r2SCAN predicts that Rh<sub>2</sub>InP (space group Pmmn, #59) has a mass per unit volume of 8.93 g/cm^3, a signed distance to the hull of all other phases (positive above) of -42 meV atom⁻¹, a cohesive energy of 4.89 eV atom⁻¹ and a density of states at the Fermi level of 0.28 per eV per atom.
r2SCAN gives Ba<sub>3</sub>Pb<sub>2</sub>Si<sub>3</sub>O<sub>11</sub> (space group P-6, #174) a net magnetization of 0.00 μB/atom.